bare Ru(0001) slab, surface Ru atom (bonded to 9 Ru, and to C and Ru of the adsorbate; level with the adsorbate-free surface's top heavy atom) beside reacted Ru(EtCp)2 (rearranged), 0.99 nm⁻² coverage / r²SCAN+rVV10 (remark: other products may be lower) / length of the shortest ruthenium–ruthenium bond 2.58 angstrom / longest Ru–Ru bond length 2.78 angstrom / interatomic distance of the Ru-C bond (substrate to adsorbate) 2.15 angstrom / Ru–Ru(adsorbate) bond length 2.64 angstrom